Compound; Symmetry; System; Functional; Remark; Shortest Sc–N bond length, q = +3 [Å]; Displacement of Sc from the lattice site in charge state +3 [Å]; Shortest Sc–N bond length, q = +1 [Å]; Displacement of Sc from the lattice site in charge state +1 [Å]; Shortest Sc–N bond length, q = 0 [Å]; Displacement of Sc from the lattice site in charge state 0 [Å]
Si2CN4; Aea2; scandium at the carbon position; DD-RSH-CAM; this charge state isn't settled; 2.04; 2.65; 1.97; 1.62; 1.81; 1.50